Task: estimate the PBEsol result for cubic N₄TaZr₃ (Pm-3m, no. 221).
Answer: volume 11.4 Å³/atom

Task: estimate the r2SCAN result for cubic AlRu₂Zr (Fm-3m, no. 225).
Answer: calculated band gap 0.00 eV